Computed values

At the r2SCAN+rVV10 level, the reaction O-H* + MoCl5 → O-MoCl4* + HCl at a full inhibitor layer of dichlorodimethylsilane (bound by SiMe2Cl2 + H* → SiC2H6Cl* + HCl; 2.8 per nm²) on amorphous SiO2 with 4.1 OH per nm² (1.45 nm² cell) (remark: one patch of a glass that a learned potential made; the slab has a lower form) shows a Bader charge of the reacting Mo atom at the transition state of 2.23 e and a Bader charge of the reacting Cl atom at the transition state of -0.57 e.

At the hybrid DFT (HSE06) level, O in an interstitial position in 4H-silicon carbide (4H polytype, charge +1, spin 1/2, about Cs symmetry, nucleus: C with 4 Si at 1.86 to 1.93 Å, 3.07 Å from the atom with the most spin, mean of 2 alike) shows a principal ¹³C hyperfine value (smallest in size) of 5.27 MHz, a principal ¹³C hyperfine value (middle in size) of 5.38 MHz, a principal ¹³C hyperfine value (largest in size) of 10.8 MHz and a core-polarization part of the isotropic ¹³C hyperfine coupling of -1.32 MHz.

At the ωB97X-D3(BJ) level, gaseous Zr(NEt2)4⁺ (doublet, cation of: tetrakis(diethylamido)zirconium) shows a zero-point energy of 15.222 eV.

According to hybrid DFT (HSE06), N substituting for S in free-standing monolayer 1T-ZrS2 has a most stable charge with Fermi level in mid gap of -1 e, a highest stable charge of 1 e and a lowest stable charge of -1 e.

At the PBE0-D3(BJ)//ωB97X-D3(BJ) level, the gas-phase dissociation Sn(SH) → Sn + SH (remark: not checked against measurements; an atom's spin-orbit lowering may be too small) shows a bond dissociation energy at 0 K of 3.02 eV.

According to RPBE ΔSCF on r2SCAN+rVV10 geometries, an O atom (bonded to H and C, and to Ru of the surface) of intact adsorbed iPrOH on bare RuAl(110) (coverage 1.00 per nm²) (remark: not checked against measurements) has a core-level O 1s binding-energy shift (relative to O bonded to H and C in gaseous iPrOH, after adding the adsorbate-free surface's work function) of -0.80 eV.

At the r2SCAN+rVV10//rev-vdW-DF2 level, *CH2CHCCH → *CHCHCCH + *H over Rh(211) (remark: not checked against measurements; the slab's lower magnetic state isn't used) shows a reaction energy (each species adsorbed separately) of -0.13 eV.

According to PBEsol on r2SCAN+rVV10 geometries, a proton bound to O at the 180° domain wall on (11-20) in R3c LiNbO3 (the Y wall, charge +1, defect at (0.875, 0.25, 0.625) of the non-polar parent's rhombohedral cell, one defect per 82 Å² of wall) (remark: not checked against measurements) has a barrier for the same area of wall without the defect of 0.172 eV.

At the RPBE level, a single Ir adatom at a B step (with a triangular microfacet) of Co(0001) (remark: the adatom is metastable, as it's lower once it enters or rearranges the surface) shows an energy at the step's foot relative to the terrace of -0.834 eV.

At the HSE06 ΔSCF on r2SCAN geometries level, a hydroxyl's O at interstitial H (charge +1) in a-InZnO (In:Zn = 1:1) (remark: a learned potential made the glass; without the cell's charged background, about 0.2 eV higher per unit of positive charge; some sites aren't minima in HSE06; most sites include a lasting rearrangement of the glass) shows a core-level O 1s binding-energy shift (relative to its element's mean in the defect-free film, mean over 15 sites) of 1.52 eV, a core-level O 1s binding-energy shift (relative to its element's mean in the defect-free film, lowest of 15 sites) of 0.64 eV, a core-level O 1s binding-energy shift (relative to its element's mean in the defect-free film, highest of 15 sites) of 2.20 eV, a core-level O 1s binding-energy shift (relative to its element's mean in the defect-free film, mean over the 5 sites where it's bonded to 2 In and 1 Zn) of 1.39 eV, a core-level O 1s binding-energy shift (relative to its element's mean in the defect-free film, mean over the 4 sites where it's bonded to 3 In) of 1.62 eV and a core-level O 1s binding-energy shift (relative to its element's mean in the defect-free film, mean over the 3 sites where it's bonded to 1 In and 2 Zn) of 1.81 eV.

According to DFT (r2SCAN), dissolved Al in Ta2C (space group P-3m1) (rich limits set by the pure elements or spontaneous vacancies, ignoring other compounds) (remark: not checked against measurements) has an equilibrium activation energy of diffusion as an interstitial, from its most stable site (Ta-rich) of 7.41 eV and an equilibrium activation energy of diffusion as an interstitial, from its most stable site (C-rich) of 8.51 eV.

According to PBE0-D3(BJ)//ωB97X-D3(BJ), the gas-phase dissociation SiH3(OPh) → SiH3 + OPh (remark: not checked against measurements) has a bond dissociation energy at 0 K of 3.71 eV.

According to transition-state theory on RPBE with r2SCAN+rVV10's prefactor, a single Ru adatom on the Cu_0.75Ag_0.25 top layer of Cu(100) (remark: not checked against measurements; the adatom is metastable, as it's lower once it enters or rearranges the surface; the added element's arrangement is assumed) has a rate per path of hopping in the easiest direction (25 °C) of 89 s⁻¹, a rate per path of hopping in the easiest direction (100 °C) of 12000 s⁻¹, a rate per path of hopping in the easiest direction (250 °C) of 3.5e+06 s⁻¹ and a rate per path of hopping in the easiest direction (400 °C) of 8e+07 s⁻¹.

According to TASK, a C vacancy near the interface of SiO2 on the polar faces of 4H-SiC (0.6 Å into the 4H-SiC from interface 2, the C face, (000-1), of 4H-SiC against SiO2, at a site bonded to 4 Si) (remark: one site in one model; the same calculation in HSE06 missed its lab check) has an effective correlation energy U (charge -1) of 0.08 eV.

At the hybrid DFT (HSE06) level, a Ta-for-Hf substitution in orthorhombic hafnium oxide (HfO2) (space group Pca2_1) (remark: this method missed its lab check on levels) shows an emission width at 300 K (hole capture at charge 0) of 0.66 eV.

At the rev-vdW-DF2 level, the reaction Si2H6* → 2 SiH3* on Si-terminated PtSi(011) (axes b < a < c) (remark: this method missed its lab check) shows an activation barrier from the adsorbed reactant of 0.55 eV and an energy of the transition state relative to the gas-phase reactant of 0.20 eV.

According to r2SCAN+rVV10, Ni_2 cluster supported on a MoSe2 monolayer (lowest form found, unreacted with the surface) (remark: this method missed its lab check; rests on an intact structure that is metastable against reacting with the surface) has a binding energy per atom against isolated adatoms (positive if bound) of -0.06 eV, an energy to detach one atom as an isolated adatom of -0.12 eV, an energy per atom relative to the bulk metal of 2.07 eV and a binding energy per atom against free atoms (positive if bound) of 2.78 eV.

According to RPBE//rev-vdW-DF2, BN* → B* + N* on Al-terminated Al3Ti(110) has an activation barrier from the adsorbed reactant of 1.33 eV.

At the HSE06 (relaxed in HSE06) level, N_O in amorphous Ga-Zn oxide (Ga:Zn = 2:1) (at an O site originally bonded to Ga at 1.82 Å, Ga at 1.84 Å, Zn at 1.95 Å) (remark: a learned potential made the glass; not checked against measurements, and a related check on crystals missed; one site in one model) shows a transition level below conduction band (+1/0) of 1.51 eV, a transition level below conduction band (0/-1) of 1.08 eV, a transition level above valence band (+1/-1) of 2.00 eV, a transition level above valence band (+1/0) of 1.78 eV and a transition level above valence band (0/-1) of 2.21 eV.

According to ωB97M-V/SMD//B3LYP-D4 with no outer waters and a literature proton hydration energy, the aqueous equilibrium [Bi(C3H4N2)(H2O)7]³⁺ ⇌ [Bi(C3H4N2)(OH)(H2O)5]²⁺ + H2O + H⁺ (ligand, in any protonation state: imidazole) (remark: this method missed its lab check; the method's mean absolute error on like measurements is 4.1 log units) has a pKa at 25 °C of -1.8 and a standard Gibbs energy of reaction at 25 °C of -10.4 kJ/mol.

At the hybrid DFT (HSE06) level, O interstitial near the SiO2/Si3N4 interface (1.9 Å into the amorphous SiO2 from interface 1, bonded to 2 Si at charge +2, bonded to 2 Si at charge -2) (remark: one site in one model; a metastable level; includes a wider rearrangement of the stack; this method missed its lab check; includes rebonding) shows a vertical level above valence band of amorphous Si3N4 (charge -2 to -1) of 0.06 eV, a relaxation energy after the vertical transition (charge -2 to -1) of 1.11 eV and a mass-weighted displacement ΔQ between the charge states (-1/-2) of 9.4 amu^½ Å.

At the DD-RSH-CAM level, Cu in an interstitial position in triclinic ordered Hf0.5Zr0.5O2 (space group P-1) (an ordered alloy) (remark: a lower state may be missing; less sure for a partly filled d or f shell; this method missed its lab check) shows a transition level above valence band (+3/+2) of 0.62 eV, a transition level below conduction band (+3/+2) of 5.90 eV, a transition level above valence band (+2/+1) of 3.85 eV, a transition level below conduction band (+2/+1) of 2.67 eV, a transition level above valence band (+1/-1) of 5.54 eV and a transition level below conduction band (+1/-1) of 0.98 eV.

According to optB88-vdW on rev-vdW-DF2 geometries, an ordered monolayer of the phosphonic acid C12H27O3P (R-PO(OH)2 → RPO3H* + H*, R = dodecyl, H* on a surface anion) on bare rutile TiO2(110) (5.23 molecules per nm², 2 per cell) (remark: not checked against measurements; sensitive to the slab's thickness; not every molecule is bonded to the surface; protons moved, so the layer isn't quite the equation's product) has a reaction energy per molecule (from the uncoated surface and the gas, negative if favourable) of -3.35 eV.

According to scalar-relativistic r2SCAN, the scandium–niobium neutral-atom pair in isolation (lowest electronic state found) has an energy of the next electron configuration found above the lowest (1.2 Å apart) of 0.15 eV, an energy of the next electron configuration found above the lowest (1.3 Å apart) of 0.60 eV, an energy of the next electron configuration found above the lowest (1.4 Å apart) of 0.57 eV, an energy of the next electron configuration found above the lowest (1.5 Å apart) of 0.56 eV, an energy of the next electron configuration found above the lowest (1.6 Å apart) of 0.55 eV and an energy of the next electron configuration found above the lowest (1.8 Å apart) of 0.08 eV.